Computed values

Q: What does mBJ give for K2NaAlP2 (space group Ibam)?
A: The theoretical excess of the least direct gap over the band gap in mBJ is 0.26 eV.

Q: What does mBJ give for KLuS2 (space group R-3m, no. 166)?
A: The theoretical excess of the least direct gap over the band gap in mBJ is 0.75 eV.